| Compound | Space group | Case | Functional | Remark | Anisotropic ¹⁹³Ir hyperfine constant b (A∥ = a + 2b) [MHz] |
|---|---|---|---|---|---|
| rutile TiO2 | P4_2/mnm, tetragonal | Ir_Ti, charge +3, spin 1, about D2h symmetry, nucleus: Ir with 6 O at 1.88 to 1.89 Å, part of the defect and with the most spin | r²SCAN on HSE06 geometries | transition-metal guests' couplings missed their lab check; the ground state is unsure; the orbital term is left out, and may be large; the isotropic part lacks core polarization; in a test radical the isotropic part was over 25% off the all-electron value | 7.66 |